Relaxed structures from a DFT study of these cases:
- HfCl4 adsorbed on a full inhibitor layer of butanethiol (bound by BuSH + OH* → C4H9S* + H2O; 3.8 per nm²) on a disordered RuO2 layer on Ru(0001), with 3.8 OH per nm² (a model of ruthenium's native oxide)
- the reaction [C4H9S]* + HfCl4 → Cl* + [C4H9S]HfCl3 at a full inhibitor layer of butanethiol (bound by BuSH + OH* → C4H9S* + H2O; 3.8 per nm²) on a disordered RuO2 layer on Ru(0001), with 3.8 OH per nm² (a model of ruthenium's native oxide)
- HfCl4 adsorbed on a full inhibitor layer of butanethiol (bound by BuSH + OH* → C4H9S* + H2O; 3.8 per nm²), less one molecule per cell, on a disordered RuO2 layer on Ru(0001), with 3.8 OH per nm² (a model of ruthenium's native oxide)
- the reaction [C4H9S]* + HfCl4 → Cl* + [C4H9S]HfCl3 at a full inhibitor layer of butanethiol (bound by BuSH + OH* → C4H9S* + H2O; 3.8 per nm²), less one molecule per cell, on a disordered RuO2 layer on Ru(0001), with 3.8 OH per nm² (a model of ruthenium's native oxide)
- the reaction O-H* + HfCl4 → O-HfCl3* + HCl at a full inhibitor layer of butanethiol (bound by BuSH + OH* → C4H9S* + H2O; 3.8 per nm²), less one molecule per cell, on a disordered RuO2 layer on Ru(0001), with 3.8 OH per nm² (a model of ruthenium's native oxide)

They can include metastable forms and reference structures, such as a clean host or a free molecule. Learned potentials proposed many of the starting structures, and made any amorphous part.

A slab (C20Cl4H46HfO30Ru91S5, net moment 2.1 μB), relaxed in r2SCAN+rVV10 with the first 25 atoms held:
197
Lattice="13.485 0 0 -6.7425 11.6784 0 0 0 27.5" pbc="T T F"
Ru 1.348 0.779 6
Ru 4.045 0.779 6
Ru 6.742 0.779 6
Ru 9.439 0.779 6
Ru 12.136 0.779 6
Ru 0 3.114 6
Ru 2.697 3.114 6
Ru 5.394 3.114 6
Ru 8.091 3.114 6
Ru 10.788 3.114 6
Ru -1.349 5.45 6
Ru 1.348 5.45 6
Ru 4.045 5.45 6
Ru 6.742 5.45 6
Ru 9.439 5.45 6
Ru -2.697 7.786 6
Ru 0 7.786 6
Ru 2.697 7.786 6
Ru 5.394 7.786 6
Ru 8.091 7.786 6
Ru -4.046 10.121 6
Ru -1.349 10.121 6
Ru 1.348 10.121 6
Ru 4.045 10.121 6
Ru 6.742 10.121 6
Ru 5.39 1.557 8.034
Ru 1.345 3.896 8.026
Ru 6.741 3.868 8.024
Ru 9.42 3.874 8.027
Ru -2.674 6.232 8.008
Ru -0.018 6.246 8.03
Ru 2.72 6.243 8.038
Ru 5.396 6.238 8.037
Ru 8.092 6.261 8.024
Ru -4.05 8.551 8.046
Ru -1.342 8.571 8.049
Ru 1.353 8.568 8.036
Ru 6.747 8.565 8.046
Ru -5.376 10.915 8.047
Ru -2.706 10.89 8.045
Ru 0 1.547 8.058
Ru 8.095 1.534 8.081
Ru 10.774 1.529 8.087
Ru 2.684 1.568 8.08
Ru -1.359 3.896 8.055
Ru 4.043 3.897 8.054
Ru 4.079 8.594 8.081
Ru -0.01 10.899 8.077
Ru 2.716 10.886 8.098
Ru 5.398 10.905 8.072
Ru 6.778 5.401 10.016
Ru 9.444 5.449 9.992
Ru 1.345 5.52 10.022
Ru 6.67 0.762 10.144
Ru 8.104 3.022 10.14
Ru 5.389 3.091 10.1
Ru 10.742 3.089 10.072
Ru -0.028 3.18 10.071
Ru 2.624 3.177 10.147
Ru 4.085 5.471 10.101
Ru -2.694 7.732 10.082
Ru -0.014 7.792 10.121
Ru 2.772 7.796 10.102
Ru 1.245 10.022 10.147
Ru -3.989 10.057 10.113
Ru 6.833 10.259 10.091
Ru 1.307 0.84 10.162
Ru 12.178 0.827 10.182
Ru 4.041 0.863 10.152
Ru 9.407 0.851 10.245
Ru -1.301 5.458 10.167
Ru 5.422 7.694 10.177
Ru 8.168 7.785 10.174
Ru -1.317 10.111 10.171
Ru 4.255 10.053 10.3
O 2.589 10.728 11.403
O -0.67 4.283 11.715
O -2.77 9.836 11.845
O 8.812 2.112 11.89
O 6.927 4.978 11.94
O 9.503 5.165 11.873
O 1.203 5.999 12.016
O 6.491 0.643 12.095
O 11.998 1.153 12.14
O 4.037 1.334 12.06
O 2.267 3.372 12.099
O 3.001 7.946 12.082
O 1.269 1 12.192
O 4.084 5.263 12.203
O 5.63 7.386 12.154
O 8.389 7.594 12.248
O 5.051 9.958 12.24
Ru 6.808 8.904 12.302
Ru -3.934 11.519 12.321
Ru 4.167 3.219 12.371
Ru 6.465 11.373 12.431
Ru -3.028 7.961 12.646
Ru -2.168 5.438 12.703
Ru -0.265 7.413 12.657
Ru 1.674 9.311 12.657
O -5.386 10.313 12.83
Ru -0.851 10.487 12.822
Ru 7.017 2.449 12.863
O 10.899 3.577 13.195
Ru 0.861 4.454 13.165
Ru 5.729 5.748 13.219
Ru 8.231 5.734 13.197
Ru 2.655 6.363 13.241
O -1.428 8.633 13.532
O 5.544 3.553 13.604
O 8.156 3.864 13.808
O -0.558 5.766 13.786
O -3.441 6.422 13.836
O 1.279 7.756 13.821
O 0.677 10.39 13.809
O 0.044 2.991 13.914
Ru 11.895 2.049 13.988
Ru 9.498 2.445 13.993
H 4.516 7.797 14.025
S -2.543 11.441 14.243
O 10.438 0.799 14.269
O 4.384 6.899 14.389
O 6.978 6.135 14.724
H -3.469 9.265 14.728
S 7.528 1.377 14.823
S 2.414 4.674 14.82
Cl 6.611 8.948 14.815
S -0.132 0.425 14.86
C -3.135 10.118 15.333
H -2.697 5.118 15.391
H -1.091 9.632 15.817
H -4.028 10.518 15.821
S 10.77 2.776 15.946
H 7.108 3.481 15.863
H 0.685 5.831 16.004
H 5.776 2.344 16.067
C 6.862 2.453 16.125
H 5.173 10.603 16.127
Hf 5.794 6.961 16.177
H -2.461 7.611 16.169
C -2.581 4.547 16.308
C 1.55 5.239 16.315
C -2.057 9.704 16.325
C 5.786 11.469 16.364
H 0.443 3.41 16.556
H 11.864 0.591 16.691
H -1.565 4.703 16.683
H 2.253 5.881 16.851
H 8.86 4.667 16.983
C -2.384 8.361 16.966
C 1.172 4.004 17.122
Cl 4.959 4.932 17.088
Cl 4.019 8.333 17.053
H 7.455 10.332 17.123
H -1.956 10.477 17.093
H 2.056 3.368 17.241
H 0.428 11.593 17.21
C 9.858 4.939 17.347
H 9.857 6.03 17.408
H -3.369 8.411 17.442
C 6.839 11.185 17.425
H 0.766 0.372 17.506
C 7.397 2.041 17.488
H 8.491 2.065 17.474
H -0.347 7.848 17.509
Cl 7.415 7.451 17.814
H 5.829 0.686 18.037
C 6.922 0.673 17.961
C -1.329 7.942 17.98
H 7.075 2.808 18.202
H -0.193 5.08 18.397
H -1.578 6.983 18.44
C 0.619 4.352 18.499
H -0.671 2.616 18.654
H 10.073 3.257 18.684
C 10.096 4.351 18.732
H 5.572 10.021 18.716
H -1.242 8.678 18.783
C 6.217 10.901 18.789
H 12.314 0.063 19.073
H -2.378 4.616 19.061
H 1.399 4.85 19.083
H 8.623 0.21 19.216
C 0.119 3.112 19.227
C 7.536 0.286 19.298
H 0.928 2.389 19.363
H 8.06 4.628 19.432
H -5.566 9.835 19.596
H 0.42 11.001 19.647
C 9.081 4.846 19.753
H 9.15 5.928 19.88
C 7.28 10.682 19.857
H -5.567 11.563 19.964
H 7.311 1.031 20.064
H -0.284 3.353 20.211
H 9.238 4.379 20.727
H 6.832 10.473 20.829

A slab (C20H46O30Ru91S5, net moment 2.3 μB), relaxed in r2SCAN+rVV10 with the first 25 atoms held:
192
Lattice="13.485 0 0 -6.7425 11.6784 0 0 0 27.5" pbc="T T F"
Ru 1.348 0.779 6
Ru 4.045 0.779 6
Ru 6.742 0.779 6
Ru 9.439 0.779 6
Ru 12.136 0.779 6
Ru 0 3.114 6
Ru 2.697 3.114 6
Ru 5.394 3.114 6
Ru 8.091 3.114 6
Ru 10.788 3.114 6
Ru -1.349 5.45 6
Ru 1.348 5.45 6
Ru 4.045 5.45 6
Ru 6.742 5.45 6
Ru 9.439 5.45 6
Ru -2.697 7.786 6
Ru 0 7.786 6
Ru 2.697 7.786 6
Ru 5.394 7.786 6
Ru 8.091 7.786 6
Ru -4.046 10.121 6
Ru -1.349 10.121 6
Ru 1.348 10.121 6
Ru 4.045 10.121 6
Ru 6.742 10.121 6
Ru 5.388 1.559 8.04
Ru 1.346 3.898 8.029
Ru 6.739 3.867 8.025
Ru 9.42 3.873 8.025
Ru -2.671 6.229 8.008
Ru -0.018 6.245 8.035
Ru 2.719 6.239 8.043
Ru 5.392 6.238 8.038
Ru 8.091 6.255 8.016
Ru -4.046 8.554 8.039
Ru -1.34 8.572 8.049
Ru 1.353 8.567 8.038
Ru 6.742 8.562 8.027
Ru -5.373 10.92 8.043
Ru -2.706 10.891 8.045
Ru 0.002 1.544 8.062
Ru 8.094 1.534 8.083
Ru 10.775 1.529 8.091
Ru 2.68 1.566 8.076
Ru -1.36 3.894 8.054
Ru 4.043 3.898 8.06
Ru 4.077 8.592 8.088
Ru -0.011 10.898 8.075
Ru 2.713 10.887 8.1
Ru 5.389 10.912 8.069
Ru 6.776 5.403 10.015
Ru 9.445 5.439 9.987
Ru 1.34 5.516 10.034
Ru 6.667 0.761 10.145
Ru 4.039 0.866 10.14
Ru 8.103 3.026 10.136
Ru 5.398 3.09 10.113
Ru 10.739 3.09 10.072
Ru -0.025 3.173 10.073
Ru 4.086 5.472 10.118
Ru -2.696 7.732 10.074
Ru -0.017 7.79 10.126
Ru 2.766 7.788 10.106
Ru 8.163 7.78 10.138
Ru 1.242 10.022 10.148
Ru -3.984 10.056 10.112
Ru 6.829 10.219 10.056
Ru 1.307 0.83 10.17
Ru 12.169 0.832 10.187
Ru 2.614 3.17 10.155
Ru -1.301 5.448 10.179
Ru 5.414 7.699 10.188
Ru -1.32 10.113 10.171
Ru 9.404 0.852 10.255
Ru 4.241 10.06 10.294
O 2.581 10.722 11.41
O -0.686 4.234 11.732
O -2.777 9.843 11.849
O 8.76 2.146 11.905
O 6.875 5.066 11.944
O 9.519 5.141 11.871
O 4.029 1.334 12.046
O 1.178 5.945 12.032
O 6.483 0.661 12.095
O 12.001 1.133 12.149
O 2.265 3.351 12.111
O 2.966 7.917 12.082
O 1.289 0.977 12.215
O 4.089 5.273 12.242
O 5.604 7.449 12.176
O 8.426 7.625 12.192
Ru 6.827 8.94 12.229
O 5.068 9.957 12.237
Ru 4.169 3.234 12.382
Ru 6.492 11.371 12.435
Ru -3.915 11.519 12.362
Ru -2.992 7.961 12.632
Ru -2.173 5.423 12.707
Ru -0.27 7.372 12.662
Ru 1.652 9.289 12.656
Ru 6.962 2.504 12.838
Ru -0.844 10.509 12.831
O -5.388 10.24 12.895
O 10.877 3.57 13.233
Ru 0.833 4.396 13.186
Ru 8.204 5.801 13.156
Ru 5.735 5.875 13.273
Ru 2.644 6.335 13.257
O -1.405 8.642 13.531
O 5.515 3.629 13.616
O 8.116 3.947 13.788
O -0.566 5.724 13.809
O -3.429 6.439 13.824
O 1.262 7.743 13.836
O 0.696 10.413 13.806
Ru 11.818 2.009 14.015
Ru 9.419 2.486 14.003
O -0.004 2.906 13.977
O 10.279 0.807 14.201
H 4.451 7.787 14.213
S -2.534 11.46 14.27
O 4.296 6.848 14.399
O 7.105 6.542 14.492
H -3.444 9.276 14.718
S 13.102 0.133 14.791
S 7.395 1.486 14.838
S 2.399 4.644 14.837
H 4.464 10.34 14.787
H -2.5 5.02 15.326
H 6.351 8.803 15.333
C -3.141 10.129 15.339
C 5.199 10.626 15.543
H 7.023 3.627 15.847
H -4.052 10.516 15.805
H -1.114 9.64 15.875
H 5.634 2.547 16.002
S 10.687 2.729 15.979
H 0.738 5.915 16.003
C 6.721 2.611 16.105
C 5.93 9.43 16.131
H -2.454 7.621 16.179
C 10.868 4.511 16.279
C 1.547 5.254 16.323
H 4.665 11.186 16.317
C -2.093 9.714 16.359
H 0.292 3.528 16.535
H 4.113 8.311 16.45
H 8.747 4.75 16.575
H 6.003 6.696 16.708
H 6.786 9.771 16.727
H -1.687 4.631 16.841
H 2.287 5.84 16.877
H 9.705 6.145 16.977
C -2.447 8.37 16.979
C 5.008 8.591 17.015
C 1.045 4.062 17.126
C 9.68 5.056 17.062
H -2.012 10.483 17.133
H 6.873 0.069 17.208
H 1.864 3.349 17.278
H -3.467 8.41 17.381
H 8.272 2.136 17.515
C 7.178 2.179 17.49
C 5.694 7.336 17.537
H -0.459 7.865 17.676
C 6.604 0.841 17.936
H 5.51 0.905 17.925
H 4.665 9.211 17.851
H 6.589 7.591 18.111
C -1.473 7.96 18.072
H 6.881 2.959 18.201
H 5.032 6.763 18.19
H -0.277 5.255 18.336
C 0.47 4.468 18.478
C 9.67 4.666 18.535
H -1.754 7.002 18.516
H -0.964 2.848 18.623
H 9.582 3.58 18.636
H 7.577 5.141 18.845
H -1.448 8.701 18.876
H -2.848 4.932 18.98
H 1.262 4.916 19.089
C -0.153 3.288 19.211
H 8.177 0.334 19.336
C 7.089 0.433 19.32
C 8.548 5.357 19.296
H 8.678 6.442 19.274
H 0.587 2.503 19.387
H -0.078 11.154 19.627
H 6.813 1.178 20.07
H -0.563 3.584 20.178
H 8.513 5.044 20.341

A slab (C20Cl4H46HfO30Ru91S5, net moment 2 μB), relaxed in r2SCAN+rVV10 with the first 25 atoms held:
197
Lattice="13.485 0 0 -6.7425 11.6784 0 0 0 27.5" pbc="T T F"
Ru 1.348 0.779 6
Ru 4.045 0.779 6
Ru 6.742 0.779 6
Ru 9.439 0.779 6
Ru 12.136 0.779 6
Ru 0 3.114 6
Ru 2.697 3.114 6
Ru 5.394 3.114 6
Ru 8.091 3.114 6
Ru 10.788 3.114 6
Ru -1.349 5.45 6
Ru 1.348 5.45 6
Ru 4.045 5.45 6
Ru 6.742 5.45 6
Ru 9.439 5.45 6
Ru -2.697 7.786 6
Ru 0 7.786 6
Ru 2.697 7.786 6
Ru 5.394 7.786 6
Ru 8.091 7.786 6
Ru -4.046 10.121 6
Ru -1.349 10.121 6
Ru 1.348 10.121 6
Ru 4.045 10.121 6
Ru 6.742 10.121 6
Ru 5.39 1.558 8.034
Ru 1.347 3.897 8.029
Ru 6.741 3.87 8.02
Ru 9.42 3.874 8.028
Ru -2.673 6.233 8.006
Ru -0.015 6.246 8.035
Ru 2.719 6.242 8.04
Ru 5.396 6.239 8.036
Ru 8.092 6.261 8.022
Ru -4.048 8.552 8.043
Ru 1.352 8.567 8.04
Ru 6.746 8.565 8.046
Ru -2.705 10.889 8.045
Ru 0 1.546 8.058
Ru 8.096 1.535 8.078
Ru 10.774 1.53 8.085
Ru 2.682 1.569 8.08
Ru -1.359 3.895 8.054
Ru 4.044 3.896 8.056
Ru -1.34 8.57 8.051
Ru 4.079 8.592 8.08
Ru -5.375 10.914 8.05
Ru -0.01 10.897 8.074
Ru 2.715 10.886 8.098
Ru 5.396 10.905 8.069
Ru 6.782 5.4 10.014
Ru 1.347 5.52 10.033
Ru 9.444 5.455 9.989
Ru 6.67 0.757 10.138
Ru 4.038 0.861 10.145
Ru 8.098 3.018 10.138
Ru 5.402 3.085 10.102
Ru 10.744 3.09 10.072
Ru -0.028 3.181 10.07
Ru 4.085 5.465 10.099
Ru -2.693 7.735 10.08
Ru -0.014 7.789 10.133
Ru 2.776 7.791 10.108
Ru 1.243 10.021 10.146
Ru -3.994 10.064 10.111
Ru 6.827 10.261 10.088
Ru 1.304 0.838 10.169
Ru 12.177 0.83 10.183
Ru 9.406 0.851 10.243
Ru 2.626 3.176 10.155
Ru -1.302 5.458 10.161
Ru 5.423 7.691 10.184
Ru 8.169 7.788 10.171
Ru -1.319 10.104 10.171
Ru 4.254 10.053 10.296
O 2.588 10.722 11.402
O -0.674 4.285 11.71
O 8.781 2.119 11.884
O 6.925 5.012 11.936
O 9.494 5.187 11.87
O -2.725 9.855 11.853
O 1.219 6.001 12.035
O 6.489 0.633 12.077
O 11.996 1.171 12.136
O 4.037 1.312 12.054
O 2.272 3.354 12.107
O 3.006 7.909 12.074
O 1.259 1.002 12.2
O 4.095 5.232 12.188
O 5.625 7.385 12.153
O 8.398 7.615 12.244
O 5.037 9.965 12.23
Ru 6.79 8.9 12.296
Ru -3.948 11.51 12.31
Ru 4.184 3.191 12.376
Ru 6.449 11.379 12.424
Ru -3.005 7.973 12.646
Ru 1.714 9.29 12.648
Ru -2.168 5.448 12.694
Ru -0.23 7.417 12.694
Ru 6.965 2.507 12.819
O -5.403 10.324 12.815
Ru -0.82 10.483 12.823
O 10.885 3.591 13.171
Ru 0.856 4.437 13.156
Ru 5.71 5.741 13.239
Ru 8.231 5.757 13.198
Ru 2.697 6.322 13.273
O 5.522 3.634 13.616
O -1.412 8.635 13.554
O 8.131 3.879 13.796
O -0.557 5.761 13.782
O -3.436 6.434 13.831
O 0.71 10.352 13.812
O 0.018 2.98 13.926
O 1.35 7.749 13.893
Ru 11.862 2.057 13.988
Ru 9.463 2.464 13.954
O 10.378 0.811 14.185
S -2.527 11.457 14.226
O 4.35 6.714 14.41
S 7.482 1.367 14.725
S 2.384 4.617 14.83
O 7.001 6.112 14.773
Cl 6.704 8.934 14.76
H -3.429 9.29 14.769
S 13.234 0.366 14.886
H -2.492 5.074 15.306
H 2.298 8.21 15.387
C -3.099 10.158 15.352
H -1.044 9.705 15.827
H -3.99 10.561 15.842
S 10.684 2.773 15.932
Hf 5.614 6.976 15.884
H 5.725 2.247 16.039
H 0.621 5.761 15.986
H 4.415 11.549 15.984
C 6.813 2.284 16.14
H 7.12 3.328 16.076
C -2.623 4.55 16.248
H -2.4 7.68 16.164
C 1.505 5.203 16.31
C -2.008 9.766 16.342
C 5.462 11.412 16.258
Cl 3.089 8.563 16.388
H 5.656 10.35 16.367
H 8.746 4.885 16.48
H 0.467 3.352 16.633
H -1.697 4.647 16.822
H 2.197 5.876 16.817
C 9.672 5.093 17.029
H 9.77 6.183 17.043
C -2.319 8.415 16.974
H -1.914 10.541 17.11
C 1.162 3.999 17.179
Cl 4.933 5.067 17.168
H 7.051 0.516 17.348
H 2.073 3.412 17.34
H -0.877 1.533 17.398
C 7.289 1.585 17.407
H 8.382 1.651 17.466
H -0.283 7.871 17.48
H -3.301 8.456 17.461
C 12.561 0.45 17.554
H 0.072 0.135 17.886
Cl 6.245 8.182 17.893
C -1.257 7.972 17.968
H 10.533 0.414 18.254
H -0.339 4.974 18.392
H -1.511 7.007 18.414
H 9.324 3.515 18.461
C 0.58 4.394 18.537
C 9.574 4.581 18.462
C 11.525 0.143 18.633
H 5.581 2.039 18.633
C 6.668 2.176 18.668
H 6.832 3.256 18.685
H 7.57 5.358 18.79
H -1.147 8.692 18.782
H 4.763 10.742 18.816
H 10.56 4.659 18.938
H 1.772 6.166 18.982
H 0.283 3.477 19.055
C 8.549 5.362 19.274
C 1.544 5.188 19.41
H 8.849 6.408 19.374
H 2.491 4.657 19.53
H 11.774 1.975 19.762
H 7.078 0.46 19.934
C 11.803 0.895 19.927
C 7.241 1.541 19.927
H 8.319 1.711 19.993
H 12.79 0.644 20.323
H 8.431 4.947 20.276
H 1.122 5.357 20.402
H 11.065 0.655 20.694
H 6.782 1.955 20.827

A slab (C20Cl3H45HfO30Ru91S5, net moment 2.4 μB), relaxed in r2SCAN+rVV10 with the first 25 atoms held:
195
Lattice="13.485 0 0 -6.7425 11.6784 0 0 0 27.5" pbc="T T F"
Ru 1.348 0.779 6
Ru 4.045 0.779 6
Ru 6.742 0.779 6
Ru 9.439 0.779 6
Ru 12.136 0.779 6
Ru 0 3.114 6
Ru 2.697 3.114 6
Ru 5.394 3.114 6
Ru 8.091 3.114 6
Ru 10.788 3.114 6
Ru -1.349 5.45 6
Ru 1.348 5.45 6
Ru 4.045 5.45 6
Ru 6.742 5.45 6
Ru 9.439 5.45 6
Ru -2.697 7.786 6
Ru 0 7.786 6
Ru 2.697 7.786 6
Ru 5.394 7.786 6
Ru 8.091 7.786 6
Ru -4.046 10.121 6
Ru -1.349 10.121 6
Ru 1.348 10.121 6
Ru 4.045 10.121 6
Ru 6.742 10.121 6
Ru 5.388 1.559 8.043
Ru 1.347 3.896 8.031
Ru 6.739 3.868 8.021
Ru 9.42 3.874 8.03
Ru -2.673 6.231 8.008
Ru -0.016 6.244 8.033
Ru 2.718 6.241 8.04
Ru 5.395 6.239 8.035
Ru 8.094 6.256 8.022
Ru -4.047 8.553 8.045
Ru -1.344 8.569 8.048
Ru 1.352 8.567 8.037
Ru 6.743 8.564 8.031
Ru -5.372 10.919 8.042
Ru -2.706 10.893 8.044
Ru 0.002 1.547 8.057
Ru 8.095 1.534 8.081
Ru 10.772 1.529 8.089
Ru 2.679 1.57 8.077
Ru -1.36 3.894 8.055
Ru 4.044 3.896 8.06
Ru 4.078 8.592 8.085
Ru -0.009 10.898 8.075
Ru 2.713 10.887 8.098
Ru 5.391 10.908 8.071
Ru 6.778 5.394 10.012
Ru 9.444 5.447 9.997
Ru 1.347 5.515 10.033
Ru 6.668 0.758 10.142
Ru 4.034 0.856 10.134
Ru 8.097 3.021 10.14
Ru 5.398 3.087 10.113
Ru 10.743 3.087 10.075
Ru -0.027 3.171 10.073
Ru 4.081 5.466 10.103
Ru -2.697 7.73 10.084
Ru -0.015 7.789 10.122
Ru 2.77 7.787 10.106
Ru 1.244 10.019 10.15
Ru -3.975 10.058 10.115
Ru 6.833 10.219 10.066
Ru 1.305 0.828 10.161
Ru 12.168 0.833 10.171
Ru 2.622 3.169 10.166
Ru -1.297 5.454 10.167
Ru 5.415 7.692 10.193
Ru 8.16 7.783 10.152
Ru -1.32 10.115 10.159
Ru 9.405 0.852 10.252
Ru 4.243 10.059 10.291
O 2.587 10.722 11.404
O -0.682 4.269 11.713
O 8.757 2.14 11.9
O 6.905 5.006 11.938
O 9.476 5.148 11.883
O -2.813 9.847 11.858
O 4.013 1.294 12.047
O 1.219 5.974 12.035
O 6.478 0.662 12.081
O 11.987 1.133 12.129
O 2.267 3.332 12.125
O 2.996 7.905 12.069
O 1.257 0.948 12.209
O 4.076 5.221 12.198
O 5.613 7.407 12.157
O 8.388 7.618 12.219
Ru 6.792 8.925 12.232
O 5.034 9.938 12.233
Ru 4.181 3.183 12.401
Ru -3.951 11.497 12.389
Ru 6.445 11.35 12.462
Ru -3.027 7.972 12.637
Ru -2.184 5.44 12.693
Ru -0.244 7.399 12.655
Ru 1.691 9.272 12.655
Ru 6.943 2.555 12.839
Ru -0.84 10.51 12.819
O -5.434 10.22 12.921
O 10.883 3.581 13.18
Ru 0.843 4.421 13.171
Ru 5.699 5.787 13.225
Ru 8.205 5.791 13.178
Ru 2.682 6.329 13.278
O -1.416 8.638 13.505
O 5.504 3.674 13.645
O 8.11 3.923 13.84
O -0.57 5.753 13.774
O -3.452 6.438 13.82
O 1.292 7.729 13.832
O 0.692 10.365 13.791
O 0.007 2.958 13.936
Ru 11.844 2.037 13.986
Ru 9.446 2.477 13.962
O 10.352 0.813 14.186
S -2.525 11.448 14.267
O 4.36 6.739 14.403
O 6.964 6.472 14.62
S 7.472 1.373 14.713
S 13.24 0.282 14.778
S 2.366 4.645 14.851
H -3.331 9.249 14.859
H -2.436 5.049 15.301
C -3.015 10.135 15.42
H 4.439 11.115 15.678
H -0.926 9.762 15.802
S 10.692 2.757 15.938
H -3.898 10.51 15.944
H 0.601 5.806 15.979
Hf 5.512 6.953 16.011
H 5.813 10.025 15.969
C 5.484 11.061 15.982
H 5.759 2.216 16.107
H 7.164 3.289 16.129
C 6.85 2.246 16.172
C -2.571 4.532 16.246
C 1.5 5.281 16.316
H -2.149 7.696 16.302
C -1.865 9.809 16.364
H 8.81 4.933 16.497
H 0.515 3.42 16.75
H -1.637 4.608 16.811
H 2.181 6.007 16.766
Cl 3.727 8.27 16.929
C 9.747 5.108 17.039
H 9.875 6.195 17.056
Cl 7.26 8.237 17.082
C -2.083 8.476 17.069
H -1.757 10.617 17.097
H 12.493 1.107 17.242
Cl 5.181 4.992 17.243
C 12.483 0.016 17.349
H 7.12 0.446 17.326
C 1.196 4.118 17.252
C 7.368 1.511 17.403
H 8.462 1.569 17.424
H 2.122 3.565 17.444
H 0.001 8.081 17.523
H -3.048 8.487 17.589
H 6.736 11.405 17.699
C -0.958 8.155 18.042
H 3.692 11.485 17.967
H -0.322 5.132 18.403
C 4.689 11.324 18.391
H 9.39 3.522 18.459
C 9.652 4.586 18.468
C 0.604 4.576 18.586
H -1.138 7.209 18.558
H 4.756 10.257 18.616
H 5.71 1.959 18.7
C 6.799 2.073 18.702
H 6.99 3.149 18.748
H 7.657 5.357 18.836
H -0.863 8.931 18.805
H 10.643 4.647 18.935
H 1.795 6.375 18.914
H 0.318 3.686 19.156
C 8.645 5.367 19.3
C 1.555 5.434 19.412
H 8.944 6.414 19.389
H 11.464 1.537 19.451
H 2.496 4.909 19.592
C 11.594 0.471 19.66
H 7.216 0.309 19.896
C 7.402 1.386 19.919
H 8.485 1.53 19.95
H 12.589 0.337 20.092
H 8.551 4.953 20.306
H 10.863 0.186 20.418
H 1.116 5.68 20.381
H 6.985 1.78 20.847
